Computed values

AlIn3As4 (P-43m) / PBE0 (remark: doubtful: it includes the strain energy of another functional's geometry) / energy of mixing from InAs and AlAs in the F-43m structure: 8.956 meV/atom